DFT results

rhombohedral Au₃NiSn₃ in R3̄, #148 | r2SCAN | density 11.69 g/cm^3 | average nearest-neighbor distance ⟨dNN⟩ 2.700 angstrom | unit-cell parameter a 7.615 angstrom | lattice parameter c 17.07 angstrom | average distance from the Ni site to its 9 nearest neighbors 2.777 angstrom
delta-WN in P-6m2 | r2SCAN | density 16.03 g/cm^3 | average nearest-neighbor distance ⟨dNN⟩ 2.196 angstrom | unit-cell parameter a 2.855 angstrom | lattice parameter c 2.903 angstrom | minimum distance from W to any other atom 2.196 angstrom [experiment: density 15940 kg/m³ (hexagonal), a = 2.9 Å (hP2)]
cubic TiIrCoPt in F4̄3m, #216 | r2SCAN | density 14.22 g/cm^3 | average nearest-neighbor distance ⟨dNN⟩ 2.656 angstrom | unit-cell parameter a 6.134 angstrom | average distance from the Pt site to its 8 nearest neighbors 2.656 angstrom
tetragonal ZrAu₈ in I4/mmm, #139 | r2SCAN | density 17.04 g/cm^3 | average nearest-neighbor distance ⟨dNN⟩ 2.905 angstrom | unit-cell parameter a 8.957 angstrom | lattice parameter c 4.049 angstrom | average distance from the Zr site to its 12 nearest neighbors 2.920 angstrom
rhombohedral SrCa₆ in R3̄, #148 | PBEsol | density 1.865 g/cm^3 | average nearest-neighbor distance ⟨dNN⟩ 3.741 angstrom | unit-cell parameter a 16.35 angstrom | lattice parameter c 3.786 angstrom | average distance from the Sr site to its 8 nearest neighbors 3.833 angstrom
monoclinic Eu₃Sn₂Se₂Te₃ in C2/m, #12 | PBEsol | density 6.787 g/cm^3 | average nearest-neighbor distance ⟨dNN⟩ 3.073 angstrom | unit-cell parameter a 14.55 angstrom | b lattice parameter 4.373 angstrom | lattice parameter c 10.92 angstrom | lattice angle β of the conventional cell 119.7 deg
rhombohedral Pd₃Ni₂AgIn₂ in R3m, #160 | r2SCAN | density 10.51 g/cm^3 | average nearest-neighbor distance ⟨dNN⟩ 2.685 angstrom | unit-cell parameter a 4.421 angstrom | lattice parameter c 21.68 angstrom | average first-shell bond length around the Ni site 2.814 angstrom
tetragonal CaLaLiIn in P4/nmm, #129 | r2SCAN | density 4.202 g/cm^3 | average nearest-neighbor distance ⟨dNN⟩ 3.351 angstrom
Mg5HgS4Se2 in P3m1 | HSE06 | density 3.457 g/cm^3 | average nearest-neighbor distance ⟨dNN⟩ 2.477 angstrom | unit-cell parameter a 4.122 angstrom | lattice parameter c 19.85 angstrom | average distance from the Mg site to its 4 nearest neighbors 2.498 angstrom
Rb2KCu3Bi2 in R-3m | r2SCAN | density 5.354 g/cm^3 | average nearest-neighbor distance ⟨dNN⟩ 3.042 angstrom | unit-cell parameter a 6.299 angstrom | lattice parameter c 22.16 angstrom | average distance from the Cu site to its 2 nearest neighbors 2.598 angstrom
PbMnZnF6 in P312 | HSE06 | density 5.340 g/cm^3 | average nearest-neighbor distance ⟨dNN⟩ 2.109 angstrom | unit-cell parameter a 5.503 angstrom | lattice parameter c 5.235 angstrom | average distance from the Pb site to its 6 nearest neighbors 2.492 angstrom
rhombohedral Mo₃Se₄ in R3̄m, #166 | r²SCAN+rVV10 (remark: not the ground state) | density 6.759 g/cm^3 | average nearest-neighbor distance ⟨dNN⟩ 2.582 angstrom | unit-cell parameter a 3.729 angstrom | lattice parameter c 36.95 angstrom | average distance from the Mo site to its 6 nearest neighbors 2.660 angstrom [experiment: Mo3Se4 (rhombohedral Chevrel phase, R-3): density 6.81 g/cm³]
tetragonal La₃Au₂ in I4/mmm, #139 | PBEsol | density 9.954 g/cm^3 | average nearest-neighbor distance ⟨dNN⟩ 3.164 angstrom | unit-cell parameter a 3.773 angstrom | average distance from the Au site to its 8 nearest neighbors 3.206 angstrom
monoclinic BaNaBiTe₃ in P2₁/m, #11 | r2SCAN | density 5.823 g/cm^3 | average nearest-neighbor distance ⟨dNN⟩ 3.115 angstrom | unit-cell parameter a 8.672 angstrom | b lattice parameter 4.726 angstrom | lattice parameter c 11.16 angstrom | lattice angle β of the conventional cell 110.3 deg
rhombohedral Hg₆S₃Se₂Te in R3m, #160 | r2SCAN | density 7.611 g/cm^3 | average nearest-neighbor distance ⟨dNN⟩ 2.617 angstrom | unit-cell parameter a 4.330 angstrom | lattice parameter c 63.90 angstrom | average distance from the Hg site to its 4 nearest neighbors 2.659 angstrom
Ba2ZrGeO6 in P4/mmm, P4/mmm order with 33% unlike pairs | HSE06 | density 6.630 g/cm^3 | average nearest-neighbor distance ⟨dNN⟩ 2.132 angstrom
trigonal Ta₆C in P3̄1m, #162 | PBEsol | density 15.92 g/cm^3 | average nearest-neighbor distance ⟨dNN⟩ 2.147 angstrom | unit-cell parameter a 5.120 angstrom | lattice parameter c 5.044 angstrom | average first-shell bond length around the Ta site 2.147 angstrom
tetragonal HgWO₄ in I4₁/a, #88 | HSE06 | density 9.367 g/cm^3 | average nearest-neighbor distance ⟨dNN⟩ 1.897 angstrom | unit-cell parameter a 5.310 angstrom | lattice parameter c 11.28 angstrom | average distance from the Hg site to its 8 nearest neighbors 2.479 angstrom [experiment: HgWO4 (monoclinic, C2/c): density 9.212 g/cm³]
orthorhombic WO₂ in Pbca, #61 | r2SCAN | density 10.75 g/cm^3 | average nearest-neighbor distance ⟨dNN⟩ 2.000 angstrom | unit-cell parameter a 4.718 angstrom | b lattice parameter 9.915 angstrom | lattice parameter c 5.699 angstrom | average distance from the W site to its 6 nearest neighbors 2.030 angstrom [experiment: WO2 (monoclinic, P21/c): density 10.82 g/cm³ (X-ray density)]
Ge2PbSe2Te2 in C2/m | rev-vdW-DF2 | density 6.123 g/cm^3 | average nearest-neighbor distance ⟨dNN⟩ 2.617 angstrom | unit-cell parameter a 12.96 angstrom | b lattice parameter 3.516 angstrom | lattice angle β of the conventional cell 119.6 deg | average distance from the Pb site to its 6 nearest neighbors 3.209 angstrom
monoclinic Ti₅TeS₃ in Cm, #8 | r2SCAN | density 4.871 g/cm^3 | average nearest-neighbor distance ⟨dNN⟩ 2.494 angstrom | unit-cell parameter a 13.47 angstrom | b lattice parameter 3.442 angstrom | lattice parameter c 9.257 angstrom | lattice angle β of the conventional cell 132.6 deg
orthorhombic RuRhNiAg in Cmm2, #35 | PBEsol | density 11.21 g/cm^3 | average nearest-neighbor distance ⟨dNN⟩ 2.498 angstrom | unit-cell parameter a 2.739 angstrom | b lattice parameter 4.465 angstrom | lattice parameter c 8.973 angstrom | average distance from the Ag site to its 10 nearest neighbors 2.713 angstrom
monoclinic Sb₃Te₂S₂ in C2/m, #12 | PBEsol | density 5.814 g/cm^3 | average nearest-neighbor distance ⟨dNN⟩ 2.758 angstrom | unit-cell parameter a 15.45 angstrom | lattice angle β of the conventional cell 99.87 deg | average first-shell bond length around the Sb site 2.724 angstrom
rhombohedral Sc₄MnPd₂Zn in R3̄m, #166 | r2SCAN | density 6.129 g/cm^3 | average nearest-neighbor distance ⟨dNN⟩ 2.743 angstrom | unit-cell parameter a 4.614 angstrom | lattice parameter c 22.61 angstrom | average distance from the Mn site to its 8 nearest neighbors 2.771 angstrom
Ca3Sc2O7 in I4/mmm | r2SCAN | density 3.263 g/cm^3 | average nearest-neighbor distance ⟨dNN⟩ 2.142 angstrom | unit-cell parameter a 4.063 angstrom | lattice parameter c 19.86 angstrom | average first-shell bond length around the Ca site 2.759 angstrom
zinc blende AlAs in F4̄3m, #216, -1% biaxial strain in the (001) plane | PBEsol | density 3.729 g/cm^3 | average nearest-neighbor distance ⟨dNN⟩ 2.452 angstrom | shortest As–X distance (X in the first shell) 2.452 angstrom | longest As bond length in the first coordination shell 2.452 angstrom | lattice strain perpendicular to the (001) planes 0.999 % [experiment: unstrained AlAs (zincblende, F-43m): density 3.76 g/cm³ (calculated from lattice parameter)]
Ag2LiSbSe4 in I-42m | PBEsol | density 5.193 g/cm^3 | average nearest-neighbor distance ⟨dNN⟩ 2.558 angstrom | unit-cell parameter a 6.001 angstrom | lattice parameter c 11.73 angstrom | average distance from the Se site to its 4 nearest neighbors 2.579 angstrom
fcc Co | PBEsol | density 9.426 g/cm^3 | average nearest-neighbor distance ⟨dNN⟩ 2.449 angstrom | unit-cell parameter a 3.463 angstrom | average distance from the Co site to its 12 nearest neighbors 2.449 angstrom [experiment: density 8.8 g/cm³ (fcc, 298 K), a = 3.545 Å (fcc, bulk)]
trigonal PdRu₇Ge₄ in P3̄m1, #164 | PBEsol | density 11.15 g/cm^3 | average nearest-neighbor distance ⟨dNN⟩ 2.549 angstrom | unit-cell parameter a 4.228 angstrom | lattice parameter c 10.62 angstrom | average first-shell bond length around the Ru site 2.732 angstrom
LuSe in P63/mmc | r2SCAN | density 9.478 g/cm^3 | average nearest-neighbor distance ⟨dNN⟩ 2.786 angstrom | unit-cell parameter a 3.887 angstrom | lattice parameter c 13.60 angstrom | average distance from the Se site to its 6 nearest neighbors 2.817 angstrom
monoclinic NbMoCo in P2/m, #10 | PBEsol | density 9.592 g/cm^3 | average nearest-neighbor distance ⟨dNN⟩ 2.531 angstrom
tetragonal ZrV₃ in P4/nmm, #129 | PBEsol | density 6.592 g/cm^3 | average nearest-neighbor distance ⟨dNN⟩ 2.616 angstrom | unit-cell parameter a 2.983 angstrom | lattice parameter c 13.82 angstrom | average distance from the Zr site to its 13 nearest neighbors 3.123 angstrom